r²SCAN+rVV10 predicts that SnIn2LaTe4 (P2/m) has a reflectivity (450 nm) of 49 %, a reflectivity (550 nm) of 47 %, a reflectivity (633 nm) of 48 % and a reflectivity (650 nm) of 48 %.